DFT (PBEsol) run on Sc₃AlGeO₈ in Cm, no. 8 (remark: doubtful: the cell and its end members may not have kept one structure) finished: energy of mixing from Al4GeO8 and Sc4GeO8 in the C2/m structure = 49.99 meV/atom
HSE06 hybrid DFT run on MgZnZr₂Bi₂ intermetallic in Imma, no. 74 finished: volume = 23.5 Å³/atom
r2SCAN meta-GGA run on Pt4AlGa3Ge4 in P-43m (remark: without LO-TO splitting) finished: highest zone-center phonon frequency = 274 cm-1
LDA+U run on YCsO₂ (yttrium cesium oxide) in P6₃/mmc, no. 194 finished: volume = 19.4 Å³/atom
PET-OMat-S+D3(BJ) (machine-learned potential) run on BeZn₃S₄ (beryllium zinc sulfide) in I4̄2m, no. 121 finished: shear modulus (Hill average) = 39.84 GPa, Young's modulus (Hill average) = 102.7 GPa, elastic constant C11 = 115.2 GPa, elastic constant C12 = 64.22 GPa, elastic constant C13 = 63.89 GPa, elastic constant C33 = 113.1 GPa
r2SCAN meta-GGA run on Zn₂Cu₃Ge (zinc copper germanide) in R3̄m, no. 166, fixed Mg₂Cu₃Ge cell finished: density of states within about 0.2 eV of the Fermi level = 0.279 states/eV per atom, Drude plasma energy (mean over directions) = 6.333 eV, Drude plasma energy (in the basal plane) = 6.306 eV, Drude plasma energy (along c) = 6.387 eV, resistivity times mean free path, ρλ (mean over directions) = 11.93 10⁻¹⁶ Ω m², resistivity times mean free path, ρλ (in the basal plane) = 12.21 10⁻¹⁶ Ω m²
r2SCAN meta-GGA run on La₃Pt₆CuAu₂ intermetallic in C2/m, no. 12 finished: volume = 19.2 Å³/atom
DFT (PBEsol) run on SrZnOTe in P6₃mc, no. 186 finished: static dielectric constant = 11.8
HSE06 hybrid DFT run on NiSc in Cmcm finished: lowest optical phonon at the zone centre (negative if imaginary) = 144.9 cm⁻¹
M06-SX run on RbHS in Cmcm, no. 63, P = 4.5 GPa finished: computed band gap = 4.34 eV
PET-OMAD-S (machine-learned potential) run on ordered Ge₀.₂₅Si₀.₇₅ in P3̄m1, no. 164 finished: lowest optical phonon at the zone centre (negative if imaginary) = 59.73 cm⁻¹
r2SCAN+D3(BJ) run on MgNbI₄ (magnesium niobium iodide) in R3̄m, no. 166, fixed MgVI₄ cell (remark: doubtful: a missing or small moment may come from starting with too little spin, or none) finished: density of states within about 0.2 eV of the Fermi level = 0.572 states/eV per atom